First-principles data

N12 predicts that La5As4Bi (space group R-3m) has a DOS within ~0.2 eV of E<sub>F</sub> of 0.188 states/eV per atom.
PBEsol gives CaCuIn2 (space group Cmcm) a DOS within ~0.2 eV of E<sub>F</sub> of 0.332 states/eV per atom.
PBEsol predicts that NiAu<sub>2</sub> (space group I4/mmm) has a DOS within ~0.2 eV of E<sub>F</sub> of 0.905 states/eV per atom, an average electron speed at the Fermi level of 3.447 10⁵ m/s, a Voigt–Reuss–Hill shear modulus of 36.83 GPa, an E<sub>VRH</sub> of 103.7 GPa, an elastic stiffness constant C<sub>11</sub> of 219.1 GPa and an elastic stiffness constant C<sub>12</sub> of 169.7 GPa.
PBEsol gives the (110) surface of MgSc2Ir (space group Fm-3m) (4.7 Å film) a DOS within ~0.2 eV of E<sub>F</sub> of 1.350 states/eV per atom.
r2SCAN predicts that a film with its surfaces parallel to the (110) planes of PtAu<sub>3</sub> (≈8-Å-thick layer, film plane {100} in the underlying cubic frame) has a DOS within ~0.2 eV of E<sub>F</sub> of 0.392 states/eV per atom.
r²SCAN+rVV10 gives Ta<sub>2</sub>Nb<sub>2</sub>CN (space group P3m1) a DOS within ~0.2 eV of E<sub>F</sub> of 0.377 states/eV per atom.
r2SCAN predicts that FeCo<sub>3</sub>Ga<sub>2</sub> (space group P4/mmm) (remark: doubtful: the cells may be in different spin or electronic states, so their differences needn't come from the stated change) has a DOS within ~0.2 eV of E<sub>F</sub> of 0.327 states/eV per atom and a spin polarization near the Fermi level of 16.16 %.
OFR2 gives the (0001) surface of Au2CuZn4 (space group R-3m) (13.6 Å film) a DOS within ~0.2 eV of E<sub>F</sub> of 0.271 states/eV per atom.
PBEsol predicts that the (110) facet of Fe<sub>3</sub>CoNi (space group P4mm) (slab thickness = 6.9 Å) has a DOS within ~0.2 eV of E<sub>F</sub> of 1.167 states/eV per atom, a spin polarization near the Fermi level of -53.69 % and a maximum site-projected spin moment of 2.942 μ_B.
r2SCAN gives a film with its surfaces parallel to the (110) planes of CaYS<sub>2</sub> (~11 Å thick ({100} of the parent cubic lattice), outermost Ca replaced by Sr) a DOS within ~0.2 eV of E<sub>F</sub> of 0.288 states/eV per atom.
PBEsol gives YbHgSn (space group P6<sub>3</sub>mc) (remark: doubtful) a DOS within ~0.2 eV of E<sub>F</sub> of 1.143 states/eV per atom.
vdW-DF-cx gives Pd<sub>3</sub>Ni (space group I4/mmm) a DOS within ~0.2 eV of E<sub>F</sub> of 1.679 states/eV per atom, an average electron speed at the Fermi level of 2.574 10⁵ m/s, a spin polarization near the Fermi level of -61.12 % and a maximum site-projected spin moment of 0.875 μ_B.
OFR2 predicts that VMo<sub>3</sub> (space group Fm-3m) has a DOS within ~0.2 eV of E<sub>F</sub> of 0.537 states/eV per atom and an average electron speed at the Fermi level of 6.316 10⁵ m/s.
HISS gives the (100) surface of RuCoNi (space group C2/m) (5.2 Å film) a DOS within ~0.2 eV of E<sub>F</sub> of 0.423 states/eV per atom, a spin polarization near the Fermi level of -30.80 % and a maximum site-projected spin moment of 2.102 μ_B.
r2SCAN gives a (110) film of PtHg (about 8 Å thick, with Cd for the outermost Hg) a DOS within ~0.2 eV of E<sub>F</sub> of 0.307 states/eV per atom.
HISS gives the (100) surface of IrCo7Ni2 (space group C2/m) (18.7 Å film) a DOS within ~0.2 eV of E<sub>F</sub> of 0.227 states/eV per atom, a spin polarization near the Fermi level of -0.31 % and a maximum site-projected spin moment of 2.235 μ_B.
HSE06 predicts that the (11-20) facet of Nb<sub>4</sub>B<sub>2</sub>SnAs (space group P-6m2) (slab thickness = 6.6 Å) has a DOS within ~0.2 eV of E<sub>F</sub> of 0.394 states/eV per atom.
optB88-vdW predicts that the (010) facet of LiO<sub>3</sub> (space group Imm2) (slab thickness = 12.4 Å) has a DOS within ~0.2 eV of E<sub>F</sub> of 0.199 states/eV per atom.
optB88-vdW predicts that the (100) facet of BaRhPdSb<sub>2</sub> (space group P4/nmm) (slab thickness = 7.0 Å) has a DOS within ~0.2 eV of E<sub>F</sub> of 0.809 states/eV per atom.
r2SCAN gives Ni<sub>2</sub>SnSb (space group Pmmn) a DOS within ~0.2 eV of E<sub>F</sub> of 0.495 states/eV per atom.
PBEsol predicts that the (101) facet of Nb<sub>5</sub>Se<sub>4</sub> (space group I4/m) (slab thickness = 9.7 Å) has a DOS within ~0.2 eV of E<sub>F</sub> of 0.711 states/eV per atom.
HSE06 predicts that a film with its surfaces parallel to the (001) planes of Sc<sub>5</sub>Bi<sub>4</sub>Se (thickness: approx. 15 Å, indexing: ordered cell, substitution: Sb for outermost Bi) has a DOS within ~0.2 eV of E<sub>F</sub> of 0.191 states/eV per atom.
PBEsol predicts that the (001) facet of La<sub>5</sub>Ga<sub>2</sub> (space group C2/c) (slab thickness = 8.7 Å) (remark: doubtful: the cells may differ in a second way, such as a distortion that only some of them made, so their differences needn't come from the stated change) has a DOS within ~0.2 eV of E<sub>F</sub> of 1.272 states/eV per atom.
PBEsol gives Ni<sub>3</sub>ZnAl<sub>2</sub> (space group P4/mmm) a DOS within ~0.2 eV of E<sub>F</sub> of 0.461 states/eV per atom, a Voigt–Reuss–Hill shear modulus of 63.57 GPa, an E<sub>VRH</sub> of 169.8 GPa, an elastic stiffness constant C<sub>11</sub> of 204.0 GPa, an elastic stiffness constant C<sub>12</sub> of 155.2 GPa and an elastic stiffness constant C<sub>13</sub> of 158.1 GPa.
r²SCAN-L gives orthorhombic YMn4Si2(110) (space group Cmmm, orthorhombic) (film thickness 14.7 Å) a DOS within ~0.2 eV of E<sub>F</sub> of 0.825 states/eV per atom.
TASK predicts that a film with its surfaces parallel to the (110) planes of Ru<sub>3</sub>Ir<sub>2</sub>NiAl<sub>2</sub> (~8 Å thick, indexed on the ordered crystal's axes) has a DOS within ~0.2 eV of E<sub>F</sub> of 0.934 states/eV per atom.
r²SCAN+SOC gives the (100) facet of CaAuCuGe<sub>2</sub> (space group I-4m2) (slab thickness = 8.5 Å) (remark: doubtful) a DOS within ~0.2 eV of E<sub>F</sub> of 0.378 states/eV per atom.
r²SCAN+SOC gives LaRu<sub>2</sub>Ge<sub>2</sub> (space group I4/mmm) a DOS within ~0.2 eV of E<sub>F</sub> of 0.413 states/eV per atom.
SOGGA gives the (11-20) surface of Co4NiCu (space group P3m1) (6.1 Å film) a DOS within ~0.2 eV of E<sub>F</sub> of 1.127 states/eV per atom, a spin polarization near the Fermi level of -77.00 % and a maximum site-projected spin moment of 1.894 μ_B.
r²SCAN+SOC gives the (001) facet of La<sub>2</sub>HfZrPt<sub>2</sub> (space group Ibam) (slab thickness = 7.0 Å) a DOS within ~0.2 eV of E<sub>F</sub> of 1.177 states/eV per atom.
WC gives the (11-20) facet of RuPt (space group P-6m2) (slab thickness = 4.1 Å) a DOS within ~0.2 eV of E<sub>F</sub> of 1.857 states/eV per atom.
PBEsol gives a film with its surfaces parallel to the (001) planes of AgFeO<sub>2</sub> (thickness: approx. 10 Å, indexing: ordered cell, substitution: Cu for outermost Ag) a DOS within ~0.2 eV of E<sub>F</sub> of 0.501 states/eV per atom, a spin polarization near the Fermi level of -70.64 % and a maximum site-projected spin moment of 2.752 μ_B.